With transition-state theory on r2SCAN+rVV10 (no better than guessing on published processes), we obtain for the initial uptake of tricarbonyl(1,3-cyclohexadiene)ruthenium after the inhibitor pyridine (100 Pa; a full layer wherever it stays) on TiN(100) (bare) vs. a-Si$_{3}$N$_{4}$ (NH$_{2}$: 4.3 nm⁻², NH: 4.3 nm⁻²) (under 10 Pa of precursor) (remark: this method missed its lab check on sticking probabilities; first steps on ideal surfaces, not a film's selectivity; one patch of a glass that a learned potential made; the limits are for a further step that takes 1 s or no time; the slab has a lower form; this approach missed its lab check on selectivity; uptake on TiN(100) is rough) a lower limit of log10(uptake rate on TiN(100) / uptake rate on Si$_{3}$N$_{4}$) at 150 °C of -16.5, a lower limit of log10(uptake rate on TiN(100) / uptake rate on Si$_{3}$N$_{4}$) at 250 °C of -16.1, a lower limit of log10(uptake rate on TiN(100) / uptake rate on Si$_{3}$N$_{4}$) at 350 °C of -15.9, a log10(r_TiN(100)/r_Si$_{3}$N$_{4}$) upper bound (150 °C) of -11.5, a log10(r_TiN(100)/r_Si$_{3}$N$_{4}$) upper bound (250 °C) of -9.7 and a log10(r_TiN(100)/r_Si$_{3}$N$_{4}$) upper bound (350 °C) of -8.5.